crystal & symmetry & case & theory & calculated energy gap [eV] \\
\hline
Cs2KNaOI2 & Immm & +1.2% biaxial strain in the (001) plane & HSE06 & 2.72 \\